DFT results

rock-salt titanium(III) nitride(110), 7.5 Å film by GGA-PBEsol -> work function 2.98 eV; vs experiment: TiN (Fm-3m): work function = 4.6 eV
TiAs (titanium monoarsenide) (P6<sub>3</sub>/mmc), (11-20) slab, 3.6 Å film by r²SCAN -> work function 4.90 eV
EuGe2-type barium silicide(11-20), 6.1 Å film by LDA -> work function 3.52 eV
In (indium metal), (111)-cut slab, about 10 Å thick by GGA-PBE -> work function 3.78 eV
CoIr2 (C2/c), (001) surface, 10.8 Å film by GGA-PBEsol -> work function 5.46 eV
ordered Hf<sub>0.5</sub>Ti<sub>0.5</sub>Si(100) (Pmn2<sub>1</sub>), 5.5 Å film by RPBE -> work function 3.57 eV
TiSnSe<sub>4</sub> (P2/m), free-standing 2D crystal, 1 layer by GGA-PBEsol -> work function 5.76 eV
ordered FeSe<sub>0.5</sub>Te<sub>0.5</sub>(11-20) (P-6m2), 6.0 Å film by GGA-PBE -> work function 4.99 eV
ThCu2 (P6/mmm), (10-11) surface, 10.1 Å film by r2SCAN+SOC -> work function 3.19 eV
SnGeSi(001) (C2/m), 16.0 Å film, hydrogen-capped by GGA-PBEsol -> work function 4.09 eV
MnP-type chromium(III) phosphide(001), 11.9 Å film by GGA-PBE (remark: doubtful) -> work function 4.95 eV
PdAs<sub>2</sub> (palladium diarsenide), (001)-cut slab, about 9 Å thick, with Bi for the outermost As by r²SCAN -> work function 4.43 eV